compound, symmetry, case, functional, remark, computed largest energy gap near the Fermi level [eV], computed HOMO-LUMO gap [eV], total spin moment per cell [Bohr magnetons], largest local magnetic moment (spin contribution) [Bohr magnetons]
monoclinic Bi2Fe4SO8, No. 6, dopants far apart, PBE0, not the ground state, 2.770, 2.770, 40, 4.201